near-interface H interstitial in Si3N4/Si(001), 7.2 Å into the Si from interface 1, bonded to 2 Si at charge +1, bonded to 1 Si at charge -1 by HISS (remark: one site in one model; a metastable level in HSE06; the same calculation in HSE06 missed its lab check) => +1/0 trap level above the silicon valence band edge 1.19 eV, 0/-1 trap level above the silicon valence band edge 0.97 eV
Ir(211) with adsorbed Ir(CH2CCH2) by rev-vdW-DF2 (remark: this method missed its lab check) => formation energy, ΔE_form, using solid Ir, CH4 gas and H2 gas as references 2.11 eV
fcc Ir(111) / 4 atomic planes of W2N (fcc metal with ordered N in half of its octahedral holes)(001) / fcc Ir(111) junction, listed from the bottom up, matched at 15:5:15 surface cells, strained by up to 2.8%, each crystal's close-packed rows turned from the last one's by 4° then 4°, the two leads aligned by RPBE (remark: the same calculation in r2SCAN missed its lab check; an idealized interface; a layer is distorted or partly rebuilt) => adhesion energy between the W2N and the upper Ir 3.81 J/m^2
surface reaction CH3OH_ads → CH3O_ads + H_ads on single-crystal Mo(111) by optB88-vdW//rev-vdW-DF2 (remark: the same calculation in rev-vdW-DF2 missed its lab check) => transition-state energy relative to the adsorbed reactant 0.43 eV, saddle-point energy with respect to the gaseous reactant -0.49 eV
sinoite (disilicon dinitride oxide), vacancy on the N sublattice adjacent to a substitutional F impurity at the O site, charge -1, spin 1/2, about C1 symmetry, nucleus: F with 1 Si at 1.68 Å, part of the defect, 1.68 Å from the atom with the most spin by r2SCAN on HSE06 geometries => spin density integrated over the atom's Voronoi cell 0.018 electrons
low quartz (silica), interstitial C atom, net spin 1 μB at charge -1 and 0 μB at charge -2 by DFT-HSE06 (remark: such barriers missed their lab check, and real ones can be far lower) => E_b,n (classical, CC diagram, q = -1 before capture) 0.04 eV, Marcus electron-capture barrier, q = -1 0.03 eV
θ-CuAl2 (-5 -3 4)/(-3 2 1) asymmetric 31° grain boundary doped with interstitial oxygen, site ranked 12 of 88 from the most stable by a learned potential, 0.91 solute atoms per nm² by LAK + Landauer transport (remark: the same calculation in r2SCAN missed its lab check on pure metals' clean boundaries) => change in specific resistance relative to the clean grain boundary 0.053 fΩ m², resistance–area product (RA) 1.09 fΩ m², ⟨R⟩ for electrons impinging from the (-5 -3 4) grain 51.0 %, ⟨R⟩ for electrons impinging from the (-3 2 1) grain 49.5 %, Landauer conductance per unit area 0.4622 ×10¹⁵ S/m²
adsorbed AlH3Br on Al-terminated Al3Ti(110) by rev-vdW-DF2 (remark: some starts fell apart, so it may be short-lived) => minimum Al(ads)-Al(surf) bond distance 2.58 Å, shortest adsorbate-to-substrate Al–Ti bond distance 2.70 Å, shortest adsorbate-to-substrate H–Al bond distance 1.77 Å, shortest adsorbate-to-substrate H–Ti bond distance 1.86 Å, Al–Br bond length in the adsorbate 2.31 Å, d_max(Al-H) within the adsorbate 1.97 Å